- LiCoP3O9 (P212121): r2SCAN+U formation energy -2.4 eV per atom
- ZrTiMo14 (No. 65): r2SCAN meta-GGA formation energy 0.0 eV per atom
- Ba3Sr5MnTi7O24 (Cm): r2SCAN+U formation energy -3.3 eV per atom
- Y3Mg3IrCu2 (No. 189): r2SCAN meta-GGA formation energy -0.3 eV per atom
- ScCuSn (No. 186): r2SCAN meta-GGA formation energy -0.6 eV per atom
- CaCu9Zn2 (No. 141): r2SCAN meta-GGA formation energy -0.1 eV per atom
- La3YN4 (No. 221): r2SCAN meta-GGA formation energy -1.6 eV per atom
- AgFeO2 (C2/c): r2SCAN+U formation energy -1.1 eV per atom
- SrHCl3 (No. 14): r2SCAN meta-GGA formation energy -1.9 eV per atom
- Ni2Zn3In (P6/mmm): r2SCAN meta-GGA formation energy -0.1 eV per atom
- GdY3Ag4 (No. 123): r2SCAN meta-GGA formation energy -0.3 eV per atom
- LiEu2Si3 (No. 12): r2SCAN meta-GGA formation energy -0.6 eV per atom
- Li4MnFeO6 (No. 5): r2SCAN+U formation energy -2.0 eV per atom
- Ti5Co4Pt (P4/mmm): r2SCAN meta-GGA formation energy -0.5 eV per atom
- Rb2TmTe3O12 (No. 166): r2SCAN meta-GGA formation energy -1.6 eV per atom
- MgCdTe2 (No. 156): r2SCAN+rVV10 formation energy -0.7 eV per atom
- RbMn2PuCl8 (No. 155): r2SCAN+U+rVV10 formation energy -1.9 eV per atom
- ScPd3Al2 (P4/mmm): r2SCAN meta-GGA formation energy -0.9 eV per atom
- Sr2NiCuSb2 (P-6m2): r2SCAN+rVV10 formation energy -0.8 eV per atom
- NiAu2Sb6 (P-31m): r2SCAN+rVV10 formation energy 0.0 eV per atom
- Au2HfTe3 (P21/m): r2SCAN+rVV10 formation energy -0.5 eV per atom
- Fr2NaScAt6 (No. 225): r2SCAN+rVV10 formation energy -1.3 eV per atom
- Ti4CuGaC2 (No. 187): r2SCAN meta-GGA formation energy -0.7 eV per atom
- Tl2Mn2NpSe4 (No. 12): r2SCAN+rVV10 formation energy -1.0 eV per atom
- Cd3In2Te6 (No. 5): r2SCAN+rVV10 formation energy -0.5 eV per atom
- Hg3UF6 (No. 162): r2SCAN+rVV10 formation energy -2.6 eV per atom
- SrCdSi (No. 194): r2SCAN meta-GGA formation energy -0.4 eV per atom
- VHP2O7 (No. 4): r2SCAN+U formation energy -2.3 eV per atom
- FeCrGeSe4 (P4122): r2SCAN meta-GGA formation energy -0.5 eV per atom
- SrIrGe3 (No. 107): r2SCAN meta-GGA formation energy -0.6 eV per atom
- LiPt4CdP (No. 123): r2SCAN meta-GGA formation energy -0.5 eV per atom
- PrHoH2Br4 (No. 187): r2SCAN+rVV10 formation energy -1.7 eV per atom